First-principles data

Crystal, Symmetry, Case, Theory, Remark, Log10 of the diffusivity in m²/s (100 °C), Log10 of the diffusivity in m²/s (400 °C), Log10 of the diffusivity in m²/s (800 °C), Activation energy of diffusion (Arrhenius slope at 400 °C) [eV], Log10 of the diffusion prefactor D0 in m²/s (400 °C)
WC, P-6m2, "Cl migration by the interstitial mechanism, at rest Cl takes a site of C and pushes that atom out, in the slowest direction, nearly isotropic", r²SCAN+rVV10 + harmonic transition-state theory on rescaled r²SCAN geometries and vibrations, "not checked against measurements; the small cell strains the interstitial, raising its energy; the small cell strains the saddle, raising its energy; a lower path may have been missed; most of the impurity would be trapped at vacancies, so a measured diffusivity would be lower", -73.1, -43.5, -29.9, 4.90, -6.8